DFT results

With r²SCAN, we obtain for an In atom (bonded to 5 O; 3.29 Å from the defect) at an O vacancy holding two H (charge +2; as one H on metal and a hydroxyl; the missing O was bonded to 3 In and 1 Zn; nearest metals Zn at 1.8 Å, In at 2.1 Å, In at 2.4 Å, In at 2.4 Å and Ga at 3.8 Å) in amorphous mixed oxide of indium, gallium and zinc in the atomic proportions 2:1:1 (remark: such values missed their lab check, which had only other elements; a learned potential made the glass) a C_Q (e²qQ/h) of ¹¹⁵In of 123 MHz and an electric-field-gradient (EFG) asymmetry η of 0.34.
Calculations on an In atom (bonded to 5 O at 2.07 to 2.24 Å) in reduced-density amorphous InGaZnO₄ (ρ = 4.75 g cm⁻³) (quenched, defect-free, sample ID 1) with r²SCAN with semicore states (remark: such values missed their lab check, which had only other elements; a learned potential made the glass) yield a C_Q (e²qQ/h) of ¹¹⁵In of -161 MHz.